Computed values

Within HSE06 + SOC, holes in tantalum(V) nitride in Cmcm is found to have a Seebeck coefficient (1e+18 cm⁻³ doping, 900 K) of 679 μV/K, a Seebeck coefficient (1e+19 cm⁻³ doping, 900 K) of 481 μV/K, a Seebeck coefficient (1e+20 cm⁻³ doping, 900 K) of 285 μV/K and a Seebeck coefficient (1e+21 cm⁻³ doping, 900 K) of 107 μV/K.

Within r2SCAN + SOC, holes in Bi3LaS6 in P2_1/m (remark: The undoped crystal's own electrons and holes change the coefficient by 10 μV/K or more up to 10¹⁸ per cm³ at 900 K, and the second set's often at heavier doping and lower temperature too. Those values hang on the gap, and on giving electrons and holes the same relaxation time. r2SCAN usually makes a gap too narrow. HSE06 gives these bands a gap of 1.32 eV) is found to have a (PF/τ)_max (300 K) of 8.4 ×10¹⁰ W/(m K² s), a (PF/τ)_max (600 K) of 17 ×10¹⁰ W/(m K² s) and a (PF/τ)_max (900 K) of 21 ×10¹⁰ W/(m K² s).

Within HSE06, AgCrF4 in P2_1/c is found to have a clamped-ion dielectric permittivity ε(∞) of 2.70, an index of refraction of 1.64, a birefringence of 0.059, a sub-bandgap reflectance of 0.059 and an αe of 6.66 Å³ per formula unit.

Within r2SCAN + SOC, holes in CaGaO5Sb in C2/c is found to have a Seebeck coefficient (1e+18 cm⁻³ doping, 600 K) of 760 μV/K, a Seebeck coefficient (1e+19 cm⁻³ doping, 600 K) of 562 μV/K, a Seebeck coefficient (1e+20 cm⁻³ doping, 600 K) of 365 μV/K and a Seebeck coefficient (1e+21 cm⁻³ doping, 600 K) of 175 μV/K.

lithium zinc germanate in Pc was studied in r²SCAN (remark: signs depend on the cell's orientation), where its second-harmonic generation coefficient d11 equals 1.21 pm/V, its second-harmonic generation coefficient d13 equals -0.51 pm/V, its second-harmonic generation coefficient d31 equals 0.33 pm/V, its second-harmonic generation coefficient d32 equals -0.16 pm/V, its second-harmonic generation coefficient d33 equals 0.06 pm/V and its second-harmonic generation coefficient d12 equals -0.02 pm/V.

Experimentally, GaAs (F-43m) has a piezoelectric coefficient d14 of 2.6 pC/N (cubic (-43m), single crystal). zinc-blende gallium arsenide in F-43m was studied in r²SCAN (remark: signs depend on the cell's orientation), where its piezoelectric strain tensor component d14 equals -4.0 pC/N.

Nb4O15Sr5 in P-3m1 was studied in r²SCAN (remark: has imaginary modes), where its lowest phonon frequency ω_min (imaginary shown as negative) equals -136 cm-1, its highest phonon frequency ω_max equals 877 cm-1 and its highest longitudinal-optic mode frequency at the Brillouin zone centre equals 877 cm-1.

FeGa2O12P3 in C2 was studied in HSE06, where its clamped-ion dielectric permittivity ε(∞) equals 2.68, its index of refraction equals 1.64, its birefringence equals 0.047, its sub-bandgap reflectance equals 0.058 and its αe equals 20.3 Å³ per formula unit.